Computed values

When the reaction OH(surface) + HF(g) → F(surface) + H2O(g) on Si(100)-(2×1) slab, one OH plus one H per dimer, every OH on the same row side, after F substitution of 2.5 OH per square nanometre (1.18 nm² surface cell) is calculated with RPBE//r²SCAN+rVV10 (remark: r2SCAN+rVV10 missed its lab check on metals), the mean reaction energy (from zero up to this coverage) is -0.39 eV and the mean reaction energy (from 1.7 per nm² up to this coverage) is -0.39 eV.

When yttrium at the silicon position in alpha-quartz silicon dioxide in P3$_2$21, no. 154 (total spin moment of 1 μB in the 0 charge state and 0 μB in the -1 charge state) is calculated with DFT (r2SCAN) (remark: it has rearranged away from the named sites; such values missed their lab check), the relaxation energy (charge 0, from the geometry of charge -1) is 0.54 eV, the Huang Rhys factor (charge 0, from the geometry of charge -1) is 12, the effective phonon energy (charge 0, along the 0/-1 configuration coordinate) is 23 meV, the relaxation energy (charge -1, from the geometry of charge 0) is 0.62 eV, the Huang Rhys factor (charge -1, from the geometry of charge 0) is 14 and the effective phonon energy (charge -1, along the 0/-1 configuration coordinate) is 26 meV.

When the aqueous cleavage of the Hf-O bond of HfF3-OSi(OH)3 (a cluster model of a silicate of Hf) by HF2⁻ (3 further explicit waters, etchant at 1 mol/L, an alternative to the lowest path found, a path on which the metal first binds the new group) is calculated with PBE0-D3(BJ)/SMD//B3LYP-D4 (remark: this method missed its lab check; the metal has fewer neighbors than in many solids, so may react far more easily than its film; the metal may hold too few waters; ωB97M-V's barriers on metals are below measured ones; forms with a further bridge, which can be much lower, were left out), the Gibbs energy barrier at 25 °C (largest rise from the reactants or any minimum reached first) is 42.9 kJ/mol.

We ran hybrid DFT (HSE06) on a chromium interstitial defect in beta-moly disilicide (remark: an unsure finite-size correction; a lower state may be missing; less sure for a partly filled d or f shell; a charge may not be stable; this method missed its lab check) and found that its transition level above valence band (+1/0) is 0.09 eV and its transition level below conduction band (+1/0) is 0.45 eV.

We ran r²SCAN-D4//ωB97X-D3(BJ) on the gas-phase DEA reaction NiF$_2$ + e⁻ → NiF⁻ + F (remark: not checked against measurements; a ground state's spin is unsure) and found that its thermochemical threshold energy at 0 K is 3.73 eV.

We ran DFT (PBEsol) on Mo-site Cu impurity at the mixed dislocation (b = 1/2⟨111⟩, character angle 71°) in cubic molybdenum in Im-3m, no. 229 (b = 1/2⟨111⟩, ξ ∥ ⟨111⟩, (110) glide plane, defect repeated periodically every 8.1 Å along the line) and found that its distance from Cu to its nearest atom (at the core) is 2.46 Å, its Löwdin charge of Cu (at the core) is 0.61 e, its distance of its best site from the core's centre is 1.3 Å and its excess Voronoi volume of its best site in the clean core is -3.4 %.

We ran RPBE//rev-vdW-DF2 on the reaction Mo(N(CH3)2)2(NH)* → Mo(N(CH3)2)2* + NH* on Mo/N-terminated β-Mo2N(001) and found that its activation barrier from the adsorbed reactant is 1.05 eV.

When gaseous RuBr(CO)4 (name: bromotetracarbonylruthenium) is calculated with ωB97X-D3(BJ), the lowest Hirshfeld spin population on one carbonyl ligand is 0.06 and the highest Hirshfeld spin population on one carbonyl ligand is 0.08.

When gaseous Co(NH2) (name: amidocobalt) is calculated with PBE0-D3(BJ)//ωB97X-D3(BJ) (remark: not checked against measurements), the vertical ionization energy is 7.34 eV, the adiabatic ionization energy is 7.18 eV, the vertical electron affinity is 0.88 eV, the adiabatic electron affinity is 0.93 eV and the anion vertical detachment energy is 0.94 eV.

We ran r²SCAN+rVV10 on the reaction SiMe3(NMe2) → SiMe3* + NMe2* (SiMe3(NMe2) = (dimethylamino)trimethylsilane) on bare WC(0001), ending in W (0.88 nm² supercell) (remark: this method missed its lab check on barriers; a higher saddle may lie on the way; a lower, reacted state exists; an unconfirmed saddle) and found that its activation barrier (from the adsorbed state) is 0.58 eV.

We ran optB88-vdW//r²SCAN+rVV10 on (diisopropylamino)silane adsorbed on a full inhibitor layer of butanethiol (bound by BuSH → C4H9S* + ½ H2; 6.1 per nm²), less one molecule per cell, on clean Cu(111) (1.48 nm² supercell) (remark: not checked against measurements) and found that its molecular adsorption energy (negative if bound) is -0.75 eV.

We ran harmonic transition-state theory on optB88-vdW//rev-vdW-DF2 on the reaction CH3CHCH2* → CH2CHCH2* + H* on Co/Si-terminated CoSi(100) precovered with 15.4 Si per nm² (1.17 nm² cell) (remark: the same calculation in rev-vdW-DF2 missed its lab check on clean surfaces' barriers; the surface itself rearranges; the layer rearranges into a higher form than its reference, and a lower one may exist; the barrier may be too high, as the path starts above the reactants' lowest state) and found that its log10 of the backward rate constant in s⁻¹ (300 °C, per site at unit coverages) is -1.7.

We ran transition-state theory with Eckart tunneling on ωB97M-V//ωB97X-D3(BJ) on the gas-phase reaction HfCpCl3 + Si(NH2)(OSiH3)3 → Hf(NHSi(OSiH3)3)Cl3 + CpH (second reactant: a molecular model of an amino group on oxide; surface modeled: silicon oxynitride) (remark: not checked against measurements; another of the model's groups binds in the highest saddle, which may lie too low) and found that its log10 of the reaction probability per collision (100 °C, high-pressure limit) is -20.2, its log10 of the reaction probability per collision (200 °C, high-pressure limit) is -17.9, its log10 of the reaction probability per collision (300 °C, high-pressure limit) is -16.4 and its log10 of the reaction probability per collision (400 °C, high-pressure limit) is -15.3.

When an O atom (bonded to 4 In; 2.67 Å from the defect) at an O vacancy holding one H (charge -1; as H on metal; the missing O was bonded to 2 In and 2 Zn; nearest metals Zn at 1.8 Å, Zn at 1.9 Å, In at 2.1 Å, In at 2.5 Å and Zn at 3.6 Å) in amorphous In-Ga-Zn-O (In:Ga:Zn = 4:2:3) is calculated with DFT (r2SCAN) (remark: not checked against measurements; a learned potential made the glass; it may ionize in a larger cell; metals trap two of the electrons, and in HSE06 such forms are almost never as stable as charge +1; without the cell's charged background, about 0.2 eV higher per unit of positive charge; with the core hole its sign may differ), the initial-state O 1s binding-energy shift (relative to its element's mean in the defect-free film) is 0.27 eV and the initial-state O 1s binding-energy shift (relative to the same atom without the defect) is 0.38 eV.

We ran HISS on a regular Hf-O bond near the interface of amorphous HfO2 on amorphous InGa3Zn2O8 (3.0 Å into the amorphous HfO2 from interface 1, total charge 0, reaction: Hf-O + H2O → Hf-OH + H-O) (remark: one path at one site in one model; an end point may not be fully relaxed; may include a change elsewhere in the stack; the path dips below its start; the reactants have a lower arrangement; the products have a lower arrangement; not checked against measurements) and found that its reaction energy (final less initial state) is 0.27 eV.

We ran r²SCAN + T-matrix and Boltzmann transport on B on N's site in wurtzite GaN in P63mc (charge +4, B relaxed off the site, like an interstitial beside a vacancy, no free-carrier scattering, 1e20 defects/cm³) (remark: this method missed its lab check on dopants that give free carriers; the defect's scattering is probably a little low; rough, as a distortion around the defect is nearly unstable) and found that its mean phonon-defect scattering rate from the force-constant change alone (1 THz) is 0.84 ns⁻¹, its mean phonon-defect scattering rate from the force-constant change alone (1.5 THz) is 8.3 ns⁻¹, its mean phonon-defect scattering rate from the force-constant change alone (2 THz) is 160 ns⁻¹, its mean phonon-defect scattering rate from the force-constant change alone (3 THz) is 200 ns⁻¹, its mean phonon-defect scattering rate from the force-constant change alone (4 THz) is 140 ns⁻¹ and its mean phonon-defect scattering rate from the force-constant change alone (6 THz) is 180 ns⁻¹.